Computed values

tetragonal Ba₂PbSnO₆ (P4/mmm, #123) was studied in MACE-MPA-0 (machine-learned potential) (remark: without LO-TO splitting), where its ω_max(Γ) equals 636 cm⁻¹.

trigonal Cu₂MgHfS₄ (P3̄m1, #164) was studied in PBEsol, where its average DOS within approximately ±0.2 eV of the Fermi level equals 0.442 states/eV per atom.